First-principles data

Formula  System  Method  Remark  Result
amorphous oxide with a metal composition of In:Ga:Zn = 3:1:2  O atom (bonded to 4 In; to 3 In without the defect; 2.58 Å from the defect) at an O vacancy holding one H (charge +1; as H on metal; the missing O was bonded to 3 In; nearest metals In at 2.0 Å, In at 2.0 Å, In at 2.2 Å, Ga at 3.5 Å and Zn at 3.7 Å)  r2SCAN  such values missed their lab check; a learned potential made the glass  ¹⁷O QCC (C_Q) 2.79 MHz; η (EFG) 0.57
gallium nitride  Feᵢ, charge +2, spin 2, about Cs symmetry, nucleus: Fe with 3 N at 1.93 to 2.08 Å and 6 Ga at 2.31 to 2.60 Å, part of the defect and with the most spin  r2SCAN on HSE06 geometries  -  spin-up minus spin-down electron count in the atom's Voronoi cell 3.293 electrons
gas-phase dissociative ionization e⁻ + GeEtCl → GeCl + C2H5⁺ + 2 e⁻  -  CCSD(T)//ωB97X-D3(BJ)  not checked against measurements  0 K thermochemical limit for the reaction 10.66 eV
bare Co(0001)  Hf(NO3)4 adsorbed, 0.84 nm² cell  optB88-vdW//r2SCAN+rVV10  not checked against measurements; a lower, reacted state exists  adsorption energy for molecular (undissociated) adsorption, negative if favorable -2.33 eV
gas-phase reaction Hf(CH3)2Cp2 → HfCp2 + C2H6  -  r2SCAN-D4//PBE0-D3(BJ)  not checked against measurements; a ground state's spin is unsure  ΔH_298K of reaction 214.4 kJ mol⁻¹
interstitial H near the interface of Al2O3 on As-terminated In0.5Ga0.5As(001)  5.0 Å into the amorphous Al2O3 from interface 1, the upper As-terminated (001) face of In0.5Ga0.5As against Al2O3, bonded to 1 O at charge +1, bonded to 2 Al at charge -1  HSE06  one site in one model; shallow levels aren't counted; its depth differs with its charge  stable charge state across the In₀.₅Ga₀.₅As band gap -1 e
NH₂/H-terminated AlN(101̄0) (one NH₂ on each surface Al, one H on each surface N)  band of the twist of NH2 bonded to Al and Hf (mixed with the wag of NH2 bonded to Al and Hf; one mode per cell) at the reacting site after the step N-H* + Hf(NMe2)4 → N-Hf(NMe2)3* + HNMe2, 0.9 nm² cell  PBEsol  the product may have lower forms  harmonic frequency 868 cm^-1
hydroxylated (1̄11) surface of monoclinic ZrO₂, with 4.5 bridging OH groups per nm²  H2 adsorbed on a full inhibitor layer of (dimethylamino)trimethylsilane (bound by SiMe3(NMe2) + H* → SiC3H9* + C2H7N; 3.0 per nm²), 1.33 nm² cell, gas at 10 Pa  transition-state theory on HSE06-D3(BJ)//r2SCAN+rVV10  r2SCAN+rVV10 missed its lab check on layers' densities and losses  lg θeq for molecular adsorption at 250 °C, with no reactions considered -6.0
oxygen vacancy in amorphous In–Ga–Zn–O (In:Ga:Zn = 1:3:2)  168-atom sample no. 5  HSE06  a learned potential made the glass; not checked against measurements; the RPA puts such levels lower in energy  Ec − E(+2/0), lowest-energy site for each charge state 0.17 eV
nucleophilic cleavage by F⁻ of the Si–N bond in the Si(OH)F₂-NHSiH₃ cluster model of Si3N4 in aqueous media  3 further explicit waters, etchant at 1 mol/L, associative path  ωB97M-V/SMD//B3LYP-D4  this method missed its lab check; ωB97M-V's Si-N barriers are far below those from measured etch rates  ΔE‡_elec(gas) contribution to ΔG‡ (25 °C) 86.5 kJ mol⁻¹; ΔΔG‡_solv (continuum model, 25 °C) -25.0 kJ mol⁻¹; ΔZPE‡ at 25 °C -8.3 kJ mol⁻¹; thermal enthalpy correction to ΔG‡ (excluding ZPE) at 25 °C -6.0 kJ mol⁻¹; activation entropy term −TΔS‡ at 25 °C 12.0 kJ mol⁻¹
gaseous BeBr2  name: beryllium dibromide  binary-encounter-Bethe (BEB) theory on Hartree-Fock orbitals with an ωB97M-V threshold  not checked against measurements  Maxwellian electron-impact ionization rate coefficient at Te = 2 eV 2.4e-16 m³/s; Maxwellian electron-impact ionization rate coefficient at Te = 3 eV 2.2e-15 m³/s; Maxwellian electron-impact ionization rate coefficient at Te = 5 eV 1.5e-14 m³/s; Maxwellian electron-impact ionization rate coefficient at Te = 10 eV 7.6e-14 m³/s
amorphous In-Ga-Zn oxide (In:Ga:Zn = 4:2:3)  O atom (neighbours Zn at 2.00 Å (which has 4 O), In at 2.09 Å (5 O), In at 2.20 Å (5 O), In at 2.45 Å (6 O); 2.23 Å from the defect) at an O vacancy (charge +2; the missing O was bonded to 2 In, 1 Ga and 1 Zn; nearest metals Zn at 2.0 Å, In at 2.3 Å, In at 2.4 Å, Ga at 2.5 Å and Ga at 2.7 Å)  r2SCAN  such values missed their lab check; a learned potential made the glass  ¹⁷O QCC (C_Q) 2.98 MHz; η (EFG) 0.55